First-principles data

bare Rh(111), ordered monolayer of the carboxylic acid C12H22O2 (R-COOH → RCOO* + ½ H2, R = undec-10-enyl); optB88-vdW on rev-vdW-DF2 geometries (remark: this kind of calculation missed its lab check); most favourable monolayer density in terms of energy per molecule (of 4.02, 4.6 and 5.36): 4.60 molecules/nm²
bare θ-TaN(0001), ending in Ta, ordered monolayer of the thiol C12H26S (R-SH → RS* + ½ H2, R = dodecyl); r2SCAN+rVV10 on rev-vdW-DF2 geometries (remark: this kind of calculation missed its lab check); most favourable monolayer density in terms of energy per molecule (of 3.84, 4.48 and 5.38): 3.84 molecules/nm²
adsorbate-free rutile-type SnO2(110), ordered monolayer of the sulfonic acid C4H10O3S (R-SO3H → RSO3* + H*, R = butyl, H* on a surface anion); r2SCAN+rVV10 on rev-vdW-DF2 geometries (remark: this kind of calculation missed its lab check; sensitive to the slab's thickness; at one density or more, not every molecule is bonded to the surface); most favourable monolayer density in terms of energy per molecule (of 2.33, 3.11 and 4.66): 2.33 molecules/nm²
uncoated MgO(100) substrate, ordered monolayer of the carboxylic acid C7H6O2 (R-COOH → RCOO* + H*, R = phenyl, H* on a surface anion); optB88-vdW on rev-vdW-DF2 geometries (remark: this kind of calculation missed its lab check); most favourable monolayer density in terms of energy per molecule (of 3.25, 3.79 and 4.55): 3.79 molecules/nm²
hydroxylated m-HfO2(-111), 2.3 terminal OH nm⁻² and 2.3 bridging OH nm⁻², ordered monolayer of the silanetriol C18H40O3Si (O-H* + R-Si(OH)3 → O-Si(OH)2R* + H2O, R = octadecyl); r2SCAN+rVV10 on rev-vdW-DF2 geometries (remark: this kind of calculation missed its lab check; the silanes aren't cross-linked; at one density or more, protons moved, so the layer isn't quite the equation's product; at one density or more, includes a rearrangement of the surface); packing density with the lower energy per molecule (2.29 vs. 4.58): 2.29 molecules/nm²
bare rutile TiO2(110), ordered monolayer of the carboxylic acid C12H24O2 (R-COOH → RCOO* + H*, R = undecyl, H* on a surface anion); rev-vdW-DF2 (remark: this kind of calculation missed its lab check; sensitive to the slab's thickness; at one density or more, not every molecule is bonded to the surface; at one density or more, protons moved, so the layer isn't quite the equation's product); most favourable monolayer density in terms of energy per molecule (of 2.61, 3.49 and 5.23): 2.61 molecules/nm²
clean β-Ga2O3(010), ordered monolayer of the amine C4H11N (R-NH2 → RNH2*, R = butyl); rev-vdW-DF2 (remark: this kind of calculation missed its lab check; at one density or more, includes a rearrangement of the surface); most favourable monolayer density in terms of energy per molecule (of 1.46, 2.91 and 4.37): 1.46 molecules/nm²
Al(111) (clean surface), ordered monolayer of the thiol C8H18S (R-SH → RS* + ½ H2, R = octyl); optB88-vdW on rev-vdW-DF2 geometries (remark: this kind of calculation missed its lab check); most favourable monolayer density in terms of energy per molecule (of 3.63, 4.15 and 4.84): 3.63 molecules/nm²
uncoated RuAl(110) substrate, ordered monolayer of the sulfonic acid C8H18O3S (R-SO3H → RSO3* + ½ H2, R = octyl); BEEF-vdW on rev-vdW-DF2 geometries (remark: this kind of calculation missed its lab check; r2SCAN+rVV10's magnetism here may be an artefact); packing density with the lower energy per molecule (3.19 vs. 3.99): 3.99 molecules/nm²
Ni(111) (clean surface), ordered monolayer of the alkyne C8H6 (R-C≡CH → RCC* + ½ H2, R = phenyl); r2SCAN+rVV10 on rev-vdW-DF2 geometries (remark: this kind of calculation missed its lab check); most favourable monolayer density in terms of energy per molecule (of 3.21, 3.85 and 4.81): 3.21 molecules/nm²
Ta(110) (clean surface), ordered monolayer of the phosphonic acid C11H26NO3P (R-PO(OH)2 → RPO3H* + ½ H2, R = 11-aminoundecyl); rev-vdW-DF2 (remark: this kind of calculation missed its lab check); most favourable monolayer density in terms of energy per molecule (of 3.72, 4.35 and 5.21): 3.72 molecules/nm²
bare CoSi2(111), ending in a Si-Co-Si trilayer, ordered monolayer of the carboxylic acid C5H10O2 (R-COOH → RCOO* + ½ H2, R = butyl); optB88-vdW on rev-vdW-DF2 geometries (remark: this kind of calculation missed its lab check; at one density or more, includes a rearrangement of the surface); most favourable monolayer density in terms of energy per molecule (of 3.28, 4.1 and 5.47): 4.10 molecules/nm²